{"compound": "monoclinic Sb2S3", "space_group": "P2_1/m", "method": "DFT-HSE06", "calculated bandgap energy [eV]": 1.78, "experimental value": "Sb2S3 (Pnma): band gap = 1.62 eV"}
{"compound": "CaBeC", "space_group": "Pnma", "method": "DD-RSH-CAM", "calculated bandgap energy [eV]": 1.55}
{"compound": "cubic NaLuOsH6", "space_group": "F-43m", "method": "DFT-HSE06", "calculated bandgap energy [eV]": 4.21}
{"compound": "tetragonal SrB2C2", "space_group": "I4/mcm", "method": "DFT-HSE06", "calculated bandgap energy [eV]": 0.85}
{"compound": "Zn4P2Se", "space_group": "I-4m2", "method": "DFT-HSE06", "calculated bandgap energy [eV]": 1.21}
{"compound": "trigonal SrMg2As2", "space_group": "P-3m1", "method": "evGW0", "calculated bandgap energy [eV]": 2.51}
{"compound": "RhAsO4", "space_group": "I41md", "method": "DFT-r2SCAN", "calculated bandgap energy [eV]": 0.25}
{"compound": "hexagonal YHSe", "space_group": "P-6m2", "method": "DFT-HSE06", "calculated bandgap energy [eV]": 2.30}